Simulation summary

Q: What does r2SCAN+U give for monoclinic Cu2MoO5 in C2/m, monoclinic?
A: The cell volume per atom is 13.4 Å^3/atom.

Q: What does r2SCAN+rVV10 give for orthorhombic SrPtIn in Pnma, orthorhombic?
A: The cell volume per atom is 24.1 Å^3/atom.